1. GeSi5 (P3m1), at 0.5 gigapascals: GLLB-SC calculated E_gap 0.95 eV
2. PbBaI (R-3m), under uniaxial strain of +3% in the [11-20] direction: HSE06+D3(BJ) calculated E_gap 0.00 eV